First-principles data

r2SCAN-D4//ωB97X-D3(BJ) gives the In(PH3) + Cl channel of gas-phase InCl(PH3) dissociation (remark: not checked against measurements) a bond dissociation energy D_0 of 4.44 eV.
scalar-relativistic MP2 predicts that an isolated neutral Kr–Te atom pair (lowest electronic state found, classical scattering by the repulsive part of the potential, by centre-of-mass energy) (remark: not checked against measurements) has a diffusion cross section at 100 eV of 5.46 Å², a diffusion cross section at 300 eV of 3.35 Å², a diffusion cross section at 1000 eV of 1.83 Å² and a diffusion cross section at 3000 eV of 0.956 Å².